Simulation summary

formula & symmetry & system & theory & result \\
\hline
Be3HgS4 & P-43m & - & r2SCAN meta-GGA & bulk modulus 86 GPa \\
BN (boron nitride) & P-6m2 & under uniaxial strain of +3% in the [1-100] direction & DFT-LDA & electron effective mass 0.74 electron masses \\
Nb3Si5C8 & P3m1 & under 3 GPa & DFT (PBEsol) & volume 11.6 Å³ per atom \\
ordered Hf2.5Zr0.5C & C2 & - & SevenNet-0 (machine-learned potential) & shear modulus (Hill average) 28.84 GPa; Young's modulus (Hill average) 77.13 GPa; Poisson's ratio (Hill average) 0.337; longitudinal speed of sound in a polycrystal 3.258 km/s; transverse speed of sound in a polycrystal 1.615 km/s; elastic Debye temperature 202.5 K \\
D022 TaPd3 & - & ε_biax = -0.5% in the (110) plane & r2SCAN meta-GGA & density of states within about 0.2 eV of the Fermi level 0.339 states/eV per atom; mean Fermi velocity 5.570 10⁵ m/s; energy relative to the unstrained cell 1.010 meV/atom; mean in-plane stress, positive in tension -2.136 GPa \\
Ru5Ir & Amm2 & - & PET-OMat-S (machine-learned potential) & shear modulus (Hill average) 177.8 GPa; Young's modulus (Hill average) 447.4 GPa; Poisson's ratio (Hill average) 0.258; longitudinal speed of sound in a polycrystal 6.261 km/s; transverse speed of sound in a polycrystal 3.575 km/s; elastic Debye temperature 492.2 K \\
Re3Pd5 & Cmmm & - & r2SCAN meta-GGA & formation energy 0.24 eV per atom \\
Sc2MnNi3 & Cmmm & +0.8% uniaxial strain along [001] & DFT-LDA & magnetic moment 0.64 μB per atom \\